DFT results

- otherwise clean GaN(11-20), reaction H2O(g) + CH3* → OH* + CH4(g) (exchange with a surface group; the molecule's H atom bonds to the surface group's C atom, and the rest of the molecule stays on the surface) at a surface Ga atom, adsorbate on an adjacent N: H, cell area: 1.14 nm²: rev-vdW-DF2//r²SCAN+rVV10 (remark: not checked against measurements) adsorption energy E_ads of the reactant (negative = exothermic) -1.45 eV, energy of reaction ΔEr (reactants and products both separated) -0.17 eV
- hydroxylated (101) surface of α-cristobalite SiO2, 4.9 OH nm⁻², all single silanols, reaction O-SiMe2(NMe2)* + H → O-SiMe2* + HNMe2 (ligand's removal by a hydrogen atom; following O-H* + SiMe2(NMe2)2 → O-SiMe2(NMe2)* + HNMe2; the grafted Si is bonded to one O of the surface), 1.63 nm² supercell: HSE06-D3(BJ)//r²SCAN+rVV10 with a CCSD(T) cluster correction (remark: not checked against measurements) E_ads before reaction (negative = bound) -0.03 eV, E_rxn (separated products vs. separated reactants) 0.49 eV
- hydrogen-terminated silicon (111) with one Si-H bond per top-layer atom, etch step (*Si)3Si• + CH3Cl(g) → (*Si)3SiCl + CH3(g) (the dangling bond taking Cl from CH3Cl), cell area 1.15 nm²: r²SCAN+rVV10 (remark: not checked against measurements) adsorption energy E_ads before reaction (negative = exothermic) -0.21 eV, energy of reaction for infinitely separated reactants and products -0.64 eV, relative energy of the adsorbed product state (separated reactants = 0) -0.69 eV, desorption energy E_des of the volatile product 0.04 eV
- clean Ge(001)-2×1, reaction BH3(g) → BH2* + H* (dissociative adsorption; BH2 goes to the Ge atom and H to the Si atom) at the two atoms of one dimer (bare Ge and bare Si), 2.56 nm² cell: rev-vdW-DF2//r²SCAN+rVV10 (remark: not checked against measurements) E_ads before reaction (negative = bound) -1.49 eV
- fluorinated m-HfO2(-111), F areal density 18.3 × 10¹⁴ cm⁻², ligand transfer F* + AlCl3 → Cl* + AlFCl2, which hands Cl to a top Hf atom (originally bonded to 5 F and 3 O), 1.31 nm² supercell: ωB97M-V//r²SCAN+rVV10 (remark: not checked against measurements; the starting site has a lower form; the surface is metastable, as it has a lower form) E_ads before reaction (negative = bound) -1.46 eV
- (2×4) mixed-dimer phase of the bare InP(001) surface, reaction GaCl3(g) → GaCl2* + Cl* (dissociative adsorption; GaCl2 goes to the P atom and Cl to the In atom) at the two atoms of one dimer (bare In and bare P), 2.77 nm² supercell: rev-vdW-DF2//r²SCAN+rVV10 (remark: not checked against measurements) E_ads before reaction (negative = bound) -1.83 eV, ΔE_rxn from the separated reactants to the product -1.49 eV
- H-covered 4H-SiC(0001), reaction NH2(g) + H* → NH3(g) (abstraction by a radical) at a surface Si atom, 0.98 nm² cell: HSE06-D3(BJ)//r²SCAN+rVV10 (remark: not checked against measurements) adsorption energy E_ads of the reactant (negative = exothermic) -0.14 eV, energy of reaction ΔEr (reactants and products both separated) -0.91 eV, relative energy of the adsorbed product state before desorption (separated reactants = 0) -1.06 eV, volatile by-product desorption energy 0.15 eV
- Ge(110), with one H on each top Ge atom, etch step (*Ge)(*GeH)2GeH + H2O(g) → (*GeH)2GeH(OH) + *GeH (H2O breaking the Ge-Ge back bond), 1.36 nm² cell: rev-vdW-DF2//r²SCAN+rVV10 (remark: not checked against measurements) adsorption energy E_ads before reaction (negative = exothermic) -0.13 eV, reaction energy ΔEr (product relative to isolated reactants) 0.56 eV
- m-WO3(001), clean surface, ligand transfer O* + Hhfac → O-H* + hfac*, which hands hfac to a top W atom (originally bonded to 5 O), 1.08 nm² supercell: RPBE//r²SCAN+rVV10 (remark: not checked against measurements) E_ads before reaction (negative = bound) 0.75 eV
- F-covered amorphous Al2O3 (7.2 F atoms/nm²), ligand transfer F* + Si(CH3)4 → CH3* + SiF(CH3)3, which hands CH3 to a top Al atom (originally bonded to 2 O and 2 F), 1.11 nm² supercell: HSE06-D3(BJ)//r²SCAN+rVV10 (remark: not checked against measurements; one patch of a glass that a learned potential made; the surface is metastable, as it has a lower form) E_ads before reaction (negative = bound) -0.56 eV, reaction energy with products still adsorbed, relative to the separated reactants -0.18 eV, E_rxn for the most stable form of the surface found, isolated reactants to isolated products 0.19 eV
- (0001) surface of β-Si3N4 terminated by NH2 (6.0 nm⁻²) and NH (6.0 nm⁻²), etch step (*N)2(*NH)SiF + HF(g) → (*N)2SiF2···*NH2 (HF adding across the Si-N back bond (to *NH); biaxially strained by -4%), cell area 1.38 nm²: HSE06-D3(BJ)//r²SCAN+rVV10 with a CCSD(T) cluster correction (remark: not checked against measurements) adsorption energy E_ads before reaction (negative = exothermic) -0.43 eV, reaction energy ΔEr (product relative to isolated reactants) 0.39 eV
- ZnF2 (110) surface, ligand transfer F* + AlCl(CH3)2 → CH3* + AlFCl(CH3), which hands CH3 to a top Zn atom (originally bonded to 5 F), 1.65 nm² supercell: HSE06-D3(BJ)//r²SCAN+rVV10 (remark: not checked against measurements) E_ads before reaction (negative = bound) -2.00 eV, reaction energy at infinite separation of both reactants and products 0.31 eV, reaction energy with products still adsorbed, relative to the separated reactants -1.95 eV, ΔE_des of the gaseous product 2.26 eV, E_rxn for the most stable form of the surface found, isolated reactants to isolated products 0.05 eV